Relaxed structures from a DFT study of interstitial Cu at the P core of the 90° Shockley partial in InP (F-43m)

They can include metastable forms and reference structures, such as a clean host or a free molecule. Learned potentials proposed many of the starting structures, and made any amorphous part.

The defect in the dipole's cell (CuIn288P288, charge +1), relaxed in r2SCAN:
577
Lattice="20.4103 -20.5032 0.021 22.9027 20.5032 -0.0398 0 0 16.707" pbc="T T T"
In 18.74 -13.239 0.026
P 11.409 -10.661 0.013
P 21.131 -7.267 0.001
P 28.299 -7.267 0
In 8.947 -6.363 0.011
In 23.543 -6.402 -0.001
In 30.699 -6.435 0.022
P 30.778 -3.867 0.009
P 37.692 -3.923 0.001
P 8.851 -3.81 0.012
P 23.69 -3.84 -0.006
In 3.966 -2.981 0.003
In 18.929 -2.983 -0.005
In 1.115 0.419 0.001
In 8.185 0.406 0.033
P 22.068 2.99 -0.012
P 36.825 2.975 0.005
In 17.373 3.901 -0.007
In 24.482 3.866 -0.015
P 17.439 6.445 0.003
P 24.596 6.421 -0.009
P 31.869 6.365 0.029
In 19.829 7.282 -0.006
In 27.014 7.268 -0.004
P 12.645 9.791 -0.015
P 19.839 9.834 0.002
P 27.05 9.828 -0.01
In 15.038 10.626 0.03
In 22.234 10.692 -0.012
In 29.466 10.689 0.001
P 29.438 13.249 -0.019
P 22.182 13.251 -0.017
In 17.388 14.025 -0.004
In 24.587 14.101 -0.024
In 19.642 17.484 -0.031
P 3.536 -0.443 0.064
In 31.835 3.79 0.089
P 15.003 13.178 0.087
In 14.543 0.595 0.194
In 33.18 -3.091 0.288
Cu 37.194 5.238 0.597
P 33.929 -0.613 0.903
In 12.054 0.597 1.461
P 36.001 -0.613 1.748
P 12.752 -3.714 1.926
In 12.668 -6.289 2.027
P 30.034 -0.507 2.005
In 25.384 0.445 1.989
P 11.422 3.039 2.012
In 6.756 3.895 2.03
In 13.784 3.942 2.045
P 35.534 6.275 2.012
In 9.063 7.28 2.028
In 23.23 17.501 2.05
P 22.855 20.05 2.049
P 17.643 -17.526 2.113
In 20.06 -16.659 2.103
P 19.914 -14.106 2.111
P 27.079 -14.061 2.065
In 22.327 -13.24 2.093
P 22.281 -10.686 2.087
P 29.445 -10.681 2.076
P 15.033 -10.625 2.087
In 31.856 -9.901 2.087
In 10.206 -9.755 2.107
In 17.482 -9.803 2.099
In 24.684 -9.823 2.087
P 31.843 -7.361 2.092
P 24.715 -7.269 2.085
P 10.23 -7.174 2.098
P 17.519 -7.245 2.098
In 19.948 -6.397 2.092
In 27.116 -6.427 2.084
P 27.219 -3.868 2.075
P 5.222 -3.816 2.104
P 20.098 -3.84 2.095
In 29.614 -3.05 2.093
In 36.514 -3.138 2.104
In 22.523 -2.966 2.078
In 7.646 -2.914 2.138
In 15.28 -2.924 2.057
P 15.905 -0.439 2.115
P 22.945 -0.426 2.056
In 4.786 0.428 2.13
In 18.277 0.427 2.106
In 40.867 0.423 2.054
P 4.39 2.974 2.07
P 18.504 2.984 2.081
P 25.703 2.993 2.061
In 28.152 3.826 2.072
In 20.894 3.855 2.081
P 21.002 6.412 2.084
P 28.24 6.393 2.078
P 13.837 6.476 2.08
In 30.667 7.247 2.125
In 16.242 7.263 2.091
In 23.401 7.281 2.082
P 16.242 9.809 2.114
P 23.434 9.84 2.08
P 30.702 9.824 2.09
In 18.632 10.661 2.091
In 25.843 10.699 2.078
P 18.583 13.216 2.093
P 25.811 13.259 2.069
In 20.97 14.081 2.075
In 28.226 14.128 2.073
P 20.839 16.64 2.059
In 15.093 -13.156 2.187
In 34.223 -6.54 2.222
P 32.956 2.865 2.245
In 35.434 3.62 2.157
P 7.238 -0.376 2.251
P 34.166 -3.997 2.41
In 32.333 0.382 2.657
P 12.318 -0.417 3.852
In 28.821 0.423 4.041
In 37.091 0.409 4.011
In 11.643 -2.88 4.086
P 26.439 -0.441 4.129
P 39.566 -0.447 4.061
P 14.92 2.974 4.118
P 7.873 3.104 4.141
In 39.276 3.84 4.128
In 10.264 3.939 4.11
P 10.253 6.481 4.118
P 24.439 16.646 4.143
In 19.638 17.513 4.138
P 21.234 -17.526 4.191
In 23.636 -16.662 4.186
P 16.295 -14.102 4.214
P 23.505 -14.109 4.181
In 25.903 -13.252 4.172
In 18.719 -13.236 4.2
P 11.426 -10.685 4.178
P 18.679 -10.682 4.181
P 25.85 -10.7 4.173
In 28.248 -9.875 4.168
In 21.097 -9.826 4.178
In 13.827 -9.743 4.188
P 21.139 -7.27 4.175
P 28.244 -7.333 4.174
P 13.859 -7.169 4.151
In 30.656 -6.599 4.187
In 16.313 -6.356 4.185
In 23.545 -6.402 4.172
In 9.027 -6.233 4.19
P 30.637 -4.074 4.166
P 37.7 -3.904 4.205
P 16.431 -3.796 4.189
P 23.683 -3.846 4.166
P 9.066 -3.629 4.196
In 3.94 -2.993 4.183
In 18.899 -2.961 4.177
In 26.087 -2.988 4.162
P 3.543 -0.45 4.175
P 19.361 -0.431 4.233
In 1.143 0.426 4.157
In 14.714 0.402 4.192
In 21.79 0.438 4.176
P 29.341 2.945 4.185
P 22.083 2.989 4.164
P 36.843 2.955 4.169
In 17.308 3.831 4.161
In 24.498 3.858 4.153
P 31.893 6.348 4.225
P 17.405 6.39 4.178
P 24.614 6.42 4.162
In 19.799 7.249 4.171
In 34.322 7.236 4.176
In 12.65 7.287 4.167
In 27.03 7.283 4.163
P 12.637 9.827 4.173
P 19.824 9.806 4.175
P 27.077 9.851 4.161
In 15.046 10.611 4.21
In 22.219 10.675 4.168
In 29.496 10.738 4.17
P 22.173 13.234 4.162
P 29.508 13.316 4.155
In 17.39 14.039 4.188
In 24.575 14.09 4.156
In 31.822 3.769 4.349
P 15.022 13.152 4.264
In 8.361 0.587 4.38
In 32.923 -3.135 4.492
P 32.247 -0.645 5.134
In 10.846 0.589 5.651
P 30.168 -0.635 5.951
P 36.114 -0.512 6.145
In 40.821 0.429 6.15
In 29.578 -3.131 6.239
In 25.354 0.46 6.247
P 11.428 3.038 6.174
In 20.885 3.841 6.248
In 13.819 3.857 6.221
In 28.116 3.857 6.246
P 13.831 6.414 6.237
In 9.065 7.274 6.22
In 23.399 7.267 6.249
In 25.84 10.683 6.249
P 25.801 13.242 6.241
In 20.969 14.088 6.248
In 28.215 14.106 6.237
P 20.834 16.648 6.228
In 23.222 17.518 6.227
P 22.848 20.07 6.195
P 17.593 -17.518 6.254
In 20.017 -16.663 6.269
P 19.909 -14.106 6.283
P 27.079 -14.067 6.274
In 15.074 -13.208 6.292
In 22.32 -13.249 6.273
P 22.277 -10.692 6.269
P 29.445 -10.682 6.26
P 15.054 -10.648 6.257
In 31.85 -9.882 6.288
In 10.214 -9.767 6.272
In 17.482 -9.804 6.268
In 24.677 -9.829 6.26
P 24.704 -7.276 6.263
P 31.84 -7.341 6.299
P 10.232 -7.182 6.271
P 17.53 -7.25 6.257
In 27.106 -6.453 6.265
In 19.955 -6.399 6.262
In 12.668 -6.289 6.264
P 27.186 -3.899 6.261
P 5.202 -3.845 6.262
P 20.104 -3.846 6.254
P 12.74 -3.71 6.268
In 36.503 -3.061 6.28
In 22.527 -2.975 6.257
In 7.613 -2.921 6.262
In 15.248 -2.907 6.3
P 6.993 -0.434 6.314
P 22.951 -0.437 6.262
In 4.626 0.422 6.298
In 18.118 0.434 6.307
P 4.382 2.98 6.26
P 18.48 2.979 6.254
P 25.682 3.005 6.253
In 35.627 3.836 6.297
In 6.757 3.886 6.258
P 20.997 6.402 6.257
P 28.237 6.416 6.254
P 35.567 6.396 6.252
In 16.226 7.244 6.269
In 30.667 7.27 6.294
P 16.237 9.794 6.296
P 23.431 9.827 6.253
P 30.7 9.841 6.261
In 18.63 10.645 6.264
P 18.59 13.198 6.265
In 34.231 -6.538 6.368
P 15.658 -0.373 6.416
P 33.211 2.936 6.432
P 34.186 -3.993 6.488
In 33.835 0.458 6.826
P 10.574 -0.434 8.027
In 29.121 0.434 8.193
In 37.357 0.397 8.173
In 25.896 -13.203 8.348
P 25.87 -10.654 8.349
In 28.275 -9.822 8.346
P 13.893 -7.224 8.326
In 16.334 -6.389 8.35
P 16.484 -3.838 8.344
P 23.692 -3.837 8.348
In 18.929 -2.982 8.35
In 26.098 -2.962 8.343
In 11.269 -2.9 8.259
P 19.362 -0.45 8.344
P 39.742 -0.457 8.279
P 26.639 -0.433 8.26
In 21.764 0.443 8.329
P 7.931 2.981 8.323
P 22.067 2.991 8.341
P 29.384 2.976 8.309
P 14.998 3.108 8.334
In 10.292 3.893 8.275
In 17.373 3.901 8.347
In 24.48 3.867 8.339
In 39.288 3.852 8.32
P 10.25 6.44 8.301
P 24.599 6.421 8.343
In 12.652 7.246 8.325
In 19.828 7.282 8.347
In 27.018 7.268 8.345
In 34.297 7.259 8.338
P 12.644 9.789 8.339
P 27.052 9.827 8.342
In 22.233 10.691 8.342
P 22.182 13.249 8.337
P 29.44 13.248 8.333
In 24.586 14.103 8.33
P 24.454 16.66 8.314
In 19.637 17.488 8.322
P 21.214 -17.524 8.357
In 23.614 -16.66 8.361
P 16.283 -14.092 8.37
P 23.512 -14.101 8.361
In 18.704 -13.232 8.368
P 11.415 -10.665 8.367
P 18.675 -10.674 8.359
In 13.838 -9.789 8.351
In 21.092 -9.819 8.356
P 21.136 -7.261 8.355
P 28.299 -7.267 8.354
In 8.949 -6.365 8.362
In 23.546 -6.398 8.353
In 30.698 -6.436 8.376
P 30.777 -3.868 8.362
P 37.691 -3.934 8.356
P 8.852 -3.812 8.364
In 3.964 -2.98 8.357
P 3.532 -0.442 8.419
In 1.109 0.423 8.356
In 8.185 0.407 8.387
P 36.875 2.931 8.353
P 17.438 6.444 8.356
P 31.88 6.361 8.383
P 19.838 9.834 8.356
In 15.038 10.621 8.384
In 29.468 10.687 8.354
P 15.003 13.171 8.441
In 17.388 14.019 8.35
In 14.543 0.595 8.548
In 31.854 3.782 8.464
In 33.178 -3.094 8.643
P 33.928 -0.62 9.258
In 12.054 0.597 9.815
P 36 -0.633 10.099
P 12.753 -3.714 10.279
In 25.383 0.446 10.343
P 17.621 -17.509 10.435
In 20.035 -16.648 10.446
P 19.914 -14.095 10.45
P 27.079 -14.062 10.422
In 15.022 -13.256 10.445
In 22.322 -13.239 10.445
P 15.034 -10.681 10.442
P 22.285 -10.684 10.441
P 29.444 -10.682 10.43
In 31.855 -9.904 10.441
In 17.463 -9.817 10.446
In 24.685 -9.821 10.441
P 31.84 -7.364 10.446
P 24.718 -7.266 10.439
P 10.23 -7.172 10.45
In 19.944 -6.401 10.445
In 27.118 -6.424 10.438
In 12.67 -6.289 10.379
P 27.223 -3.865 10.429
P 20.097 -3.842 10.449
In 22.521 -2.966 10.432
In 29.618 -3.043 10.447
In 15.279 -2.924 10.411
P 30.047 -0.5 10.359
P 22.945 -0.426 10.41
In 40.847 0.444 10.39
P 4.39 2.974 10.422
P 11.422 3.039 10.366
P 18.503 2.984 10.435
P 25.702 2.993 10.413
In 35.528 3.723 10.427
In 28.152 3.826 10.421
In 6.755 3.895 10.383
In 13.784 3.942 10.399
In 20.894 3.855 10.435
P 35.503 6.32 10.41
P 21.003 6.412 10.437
P 28.238 6.393 10.429
P 13.837 6.476 10.434
In 9.063 7.279 10.383
In 16.242 7.262 10.446
In 23.402 7.281 10.434
P 23.434 9.84 10.433
P 30.703 9.824 10.442
In 18.631 10.661 10.447
In 25.843 10.698 10.43
P 18.582 13.215 10.45
P 25.811 13.259 10.421
In 20.968 14.081 10.428
In 28.226 14.128 10.425
P 20.837 16.638 10.409
In 23.224 17.507 10.401
P 22.838 20.054 10.399
In 10.208 -9.755 10.459
P 17.516 -7.254 10.451
P 5.222 -3.816 10.456
In 36.51 -3.149 10.457
In 7.646 -2.914 10.49
P 15.905 -0.439 10.469
In 4.786 0.429 10.482
In 18.277 0.427 10.459
In 30.667 7.245 10.473
P 16.242 9.808 10.468
In 34.221 -6.547 10.575
P 7.237 -0.377 10.604
P 33.024 2.884 10.599
P 34.162 -4.006 10.763
In 32.346 0.414 11.004
P 12.318 -0.417 12.206
In 37.082 0.425 12.34
In 11.643 -2.879 12.438
P 39.558 -0.444 12.404
In 28.825 0.425 12.39
P 21.231 -17.524 12.527
In 23.634 -16.662 12.534
P 16.275 -14.1 12.523
P 23.501 -14.108 12.535
In 25.9 -13.252 12.527
In 18.698 -13.24 12.528
P 11.416 -10.672 12.538
P 18.676 -10.684 12.528
P 25.85 -10.7 12.528
In 28.248 -9.874 12.522
In 13.826 -9.754 12.513
In 21.093 -9.828 12.527
P 21.138 -7.271 12.527
P 28.245 -7.332 12.528
P 13.859 -7.176 12.501
In 30.657 -6.597 12.54
In 16.311 -6.359 12.534
In 23.544 -6.402 12.524
In 9.027 -6.232 12.541
P 30.638 -4.071 12.52
P 16.431 -3.799 12.542
P 23.684 -3.847 12.519
P 9.066 -3.628 12.549
In 3.94 -2.993 12.535
In 18.898 -2.962 12.53
In 26.088 -2.987 12.514
P 3.541 -0.45 12.526
P 26.442 -0.44 12.482
In 1.14 0.427 12.499
In 14.714 0.403 12.546
In 21.789 0.438 12.529
P 29.344 2.947 12.532
P 14.92 2.974 12.472
P 22.082 2.989 12.517
P 36.839 2.97 12.495
P 7.873 3.103 12.494
In 17.308 3.832 12.515
In 39.27 3.848 12.457
In 10.264 3.939 12.464
In 24.497 3.858 12.505
P 17.406 6.391 12.533
P 24.612 6.42 12.515
P 10.253 6.481 12.473
In 19.8 7.25 12.524
In 34.292 7.249 12.492
In 12.651 7.287 12.522
In 27.028 7.283 12.513
P 12.637 9.828 12.527
P 19.825 9.806 12.53
P 27.077 9.851 12.513
In 22.22 10.676 12.522
In 29.495 10.738 12.52
P 22.173 13.234 12.516
P 29.508 13.317 12.507
In 17.388 14.043 12.544
In 24.575 14.09 12.507
P 24.438 16.646 12.492
In 19.635 17.517 12.483
P 37.697 -3.9 12.563
P 19.361 -0.432 12.587
P 31.87 6.355 12.586
In 15.046 10.612 12.564
P 15.023 13.153 12.618
In 8.361 0.586 12.732
In 31.827 3.777 12.67
In 32.923 -3.13 12.84
P 32.251 -0.638 13.48
In 10.846 0.59 14.005
P 30.173 -0.632 14.302
P 36.126 -0.473 14.505
In 40.831 0.406 14.485
P 11.428 3.039 14.528
P 22.858 20.067 14.544
P 17.615 -17.536 14.564
In 20.039 -16.666 14.614
P 19.89 -14.11 14.624
P 27.079 -14.067 14.628
In 22.31 -13.251 14.624
In 15.059 -13.2 14.586
P 22.272 -10.694 14.62
P 29.447 -10.68 14.613
P 15.049 -10.644 14.6
In 31.851 -9.878 14.641
In 10.206 -9.757 14.622
In 17.48 -9.808 14.61
In 24.674 -9.831 14.613
P 17.529 -7.253 14.609
P 24.703 -7.277 14.616
P 10.229 -7.175 14.627
In 27.106 -6.452 14.618
In 19.954 -6.401 14.613
In 12.667 -6.29 14.611
P 27.187 -3.898 14.614
P 5.202 -3.846 14.614
P 20.104 -3.848 14.608
P 12.74 -3.71 14.62
In 29.579 -3.128 14.592
In 22.526 -2.976 14.61
In 36.506 -3.038 14.635
In 7.613 -2.921 14.615
P 22.951 -0.438 14.615
In 4.626 0.422 14.648
In 25.355 0.459 14.598
P 4.381 2.98 14.61
P 18.481 2.978 14.608
P 25.681 3.004 14.605
In 20.885 3.841 14.601
In 35.594 3.845 14.595
In 6.757 3.886 14.61
In 13.819 3.857 14.575
In 28.115 3.857 14.592
P 13.832 6.414 14.591
P 20.997 6.402 14.61
P 28.226 6.416 14.61
P 35.545 6.41 14.589
In 16.227 7.245 14.623
In 9.065 7.275 14.574
In 23.399 7.267 14.602
In 30.65 7.275 14.646
P 23.431 9.827 14.607
P 30.695 9.845 14.617
In 18.63 10.647 14.618
In 25.841 10.682 14.601
P 18.59 13.201 14.62
P 25.802 13.241 14.594
In 20.97 14.091 14.601
In 28.215 14.105 14.59
P 20.834 16.653 14.577
In 23.226 17.514 14.578
P 31.844 -7.336 14.652
In 34.235 -6.528 14.72
In 15.247 -2.908 14.652
P 6.993 -0.434 14.667
In 18.118 0.433 14.66
P 16.238 9.795 14.65
P 34.192 -3.979 14.838
P 15.658 -0.373 14.769
P 33.192 2.936 14.774
In 33.831 0.464 15.179
P 10.573 -0.434 16.38
In 29.12 0.431 16.541
In 37.385 0.385 16.538
In 11.269 -2.9 16.611
P 26.638 -0.434 16.612
P 39.768 -0.45 16.636
In 10.291 3.894 16.628
P 21.218 -17.528 16.71
In 23.62 -16.661 16.714
P 16.251 -14.101 16.707
P 23.507 -14.102 16.71
In 25.894 -13.203 16.7
P 18.662 -10.684 16.71
P 25.869 -10.654 16.702
In 13.826 -9.782 16.682
In 21.088 -9.826 16.708
In 28.275 -9.822 16.699
P 13.891 -7.22 16.677
In 16.334 -6.389 16.7
P 16.483 -3.838 16.697
In 26.096 -2.963 16.695
P 19.362 -0.45 16.697
In 21.765 0.442 16.681
P 7.931 2.981 16.676
P 29.374 2.975 16.66
P 14.998 3.108 16.687
In 39.415 3.776 16.657
P 10.252 6.441 16.654
In 12.653 7.248 16.678
In 34.279 7.267 16.674
P 24.456 16.658 16.666
